cubic Dy2O3, Cr_i / r2SCAN with HSE06 band edges (remark: a lower state may be missing; a further charge may be stable; a charge may not be stable; the carriers may be the host's own) / maximum stable charge state: 5 e
interstitial Nb in amorphous Si3N4, net charge 0, mean of the cells / r2SCAN meta-GGA (remark: not checked against measurements; a learned potential made the glass; an electronic state is unsure; the guest binds to a flaw of the glass in some cells; a lower path may be missing) / barrier to diffuse 10 Å from its lowest-energy site: 4.90 eV
Si2H6* → SiH3SiH2* + H* on the Ni-terminated (100) surface of δ-Ni2Si (b < a < c setting) with 5.7 CO/nm² preadsorbed, slab cell with a surface area of 1.05 nm² / RPBE//rev-vdW-DF2 (remark: the layer rearranges into a higher form than its reference, and a lower one may exist) / Ea,rev (from separately adsorbed products): 0.49 eV
SiO2/GaN structure with polar interfaces, Ga dangling bond (backed by three N) with added OH (charge 0; 0.4 Å into the amorphous SiO2 from the interface at the Ga face (0001) of GaN; nearest its centre are O at 0.6 Å, H at 1.1 Å and Ga at 1.5 Å) in a stack / PBEsol on HSE06 geometries (remark: atoms' shifts narrowly missed their lab check; one small model of the interface) / defect-induced O 1s BE shift in the initial-state approximation (one atom, 3.5 Å from the defect center): 0.01 eV / defect-induced Si 2p BE shift in the initial-state approximation (one atom, 3.6 Å from the defect center): -0.30 eV / defect-induced Ga 2p BE shift without final-state effects (mean of 2 atoms 4.0 Å from the defect center): 0.03 eV / defect-induced Ga 2p BE shift in the initial-state approximation (one atom, 4.3 Å from the defect center): 0.07 eV / defect-induced N 1s BE shift in the initial-state approximation (one atom, 4.5 Å from the defect center): 0.09 eV / defect-induced Ga 2p BE shift in the initial-state approximation (one atom, 4.6 Å from the defect center): 0.24 eV
amorphous phase of In-Ga-Zn-O with 3:2:1 cation stoichiometry, Zn atom (bonded to 3 O; to 4 O without the defect; 2.54 Å from the defect) at an O vacancy holding one H (charge +1; as H on metal; the missing O was bonded to 1 Ga and 3 Zn; nearest metals Ga at 1.8 Å, Zn at 2.1 Å, Zn at 2.4 Å, Zn at 2.5 Å and In at 3.2 Å) / LAK on r2SCAN geometries (remark: such values missed their lab check; a learned potential made the glass) / ⁶⁷Zn quadrupolar coupling constant C_Q: 58.8 MHz
the reaction NiCl2* → NiCl* + Cl* on Al-terminated Ni2Al3(10-11) / rev-vdW-DF2 (remark: this method missed its lab check; it probably has a faster way to split) / Ea from the adsorbed reactant: 0.12 eV / transition-state energy referenced to the vapor-phase reactant: -5.39 eV
Cl substituting for Ir at the Σ3 (112)[1-10] symmetric tilt grain boundary in IrAl with the CsCl structure, Ir-site substitution at the loosest site, GB area per solute 0.88 nm² / r2SCAN meta-GGA (remark: not checked against measurements) / solute binding energy relative to a substitutional site in bulk IrAl, negative if bound: 0.00 eV
CdSe [P63mc, hexagonal], wurtzite, uniaxial tension along [2-1-10], all other stress components relaxed / r2SCAN meta-GGA / σ_true at 15% tensile strain: 4.55 GPa / σ_true at 17.5% tensile strain: 4.89 GPa / σ_true at 20% tensile strain: 5.10 GPa / σ_true at 21.4% tensile strain: 5.14 GPa / σ_true at 22% tensile strain: 5.16 GPa / σ_true at 22.5% tensile strain: 5.11 GPa
Cl-terminated Si(111) with one Cl per top-layer Si atom, etch step (*Si)2SiCl2 → the surface without it + SiCl2(g) (SiCl2 leaving; once the site has reacted with 1 Cl2), 1.15 nm² slab cell / RPBE//r2SCAN+rVV10 (remark: r2SCAN+rVV10 missed its lab check on desorption; an adsorbed atom starts beneath the surface; includes the strain of a crowded layer; other bonds change too) / product desorption energy: -0.40 eV
the reaction Pt(PF3)2* → Pt(PF3)* + PF3* on Si-terminated PtSi(011) (axes b < a < c) precovered with 10.1 Si per nm², 1.58 nm² cell / harmonic transition-state theory on r2SCAN+rVV10//rev-vdW-DF2 (remark: the same calculation in rev-vdW-DF2 missed its lab check on clean surfaces' barriers) / log10(k1/s⁻¹), forward step, T = 200 °C: 6.1 / log10(k1/s⁻¹), forward step, T = 300 °C: 7.4 / log10(k1/s⁻¹), forward step, T = 400 °C: 8.3 / log10 kb (s⁻¹ per site, unit coverages) at 300 °C: 9.4
zinc-blende GaP [F-43m], Sb on Ga's site, net spin 0 μB at charge +2 and 1 μB at charge +1 / r2SCAN meta-GGA (remark: this method missed its lab check) / (1+/2+) charge transition level above the VBM: 0.72 eV / (1+/2+) charge transition level below the CBM: 1.13 eV
a shorted capacitor of polar (Pca21) Hf0.5Zr0.5O2 (001) between N-ended TiN(111) electrodes, 8 cation planes thick, ordered alloy, rock-salt TiN strained to fit the film, abrupt single-domain model, polarization counted from cubic fluorite, with 1/2 O removed for each outermost cation at its top interface, polarized toward the top interface / HSE06 band edges on the r2SCAN+rVV10 line-up (remark: this method missed its lab check; an electrode reconstructed) / φBn at the interface where P points from the electrode into the film: 2.93 eV / Schottky barrier for electrons ΦBn (P toward the contact): 3.10 eV / hole barrier height for polarization directed away from the interface: 2.86 eV / hole Schottky barrier height with polarization pointing toward the interface: 2.70 eV
amorphous phase of In-Ga-Zn-O with 5:1:3 cation stoichiometry, In atom (bonded to 5 O; 3.79 Å from the defect) at interstitial H (charge +1; as a hydroxyl; nearest metals Ga at 2.5 Å, In at 2.6 Å, In at 2.6 Å, In at 2.9 Å and In at 3.1 Å) / LAK on r2SCAN geometries (remark: such values missed their lab check, which had only other elements; a learned potential made the glass) / ¹¹⁵In NMR quadrupolar coupling parameter C_Q: 321 MHz
Fe5 cluster on Rh(111), lowest total energy among the structures sampled, no cluster-surface reaction / r2SCAN+rVV10 (remark: this method missed its lab check; the slab's magnetism may be an artefact; its magnetic state differs between methods) / binding energy per atom relative to isolated adatoms (positive = bound): 0.25 eV / energy cost of splitting off one atom as an isolated adatom: 0.39 eV / formation energy per atom relative to the bulk metal: 0.36 eV / average energy per atom needed to remove all atoms of the cluster from the surface to vacuum as free atoms: 4.53 eV / dissociation energy into adsorbed 3-atom and 2-atom clusters: 0.63 eV
gas-phase dissociation MgCp2(OH2)⁺ → MgCp2⁺ + H2O / ωB97M-V//ωB97X-D3(BJ) (remark: not checked against measurements) / dissociation energy at 0 K: 0.97 eV
Ge, substitutional vanadium, at the measured lattice, charge -1, spin 1, about Td symmetry, nucleus: V with 4 Ge at 2.46 to 2.47 Å, part of the defect and with the most spin / DD-PBE0 on HSE06 geometries / N↑ − N↓ in the atom's Voronoi cell: 2.143 electrons